Compound; Symmetry; System; Theory; Theoretical widest gap near the Fermi level [eV]; Theoretical gap between filled and empty levels [eV]
Ag6SiSO8; I41/amd; Au substituting for Ag (Au_Ag) (4-fold site), substituted fraction x = 1/12; M06-SX; 1.069; 1.041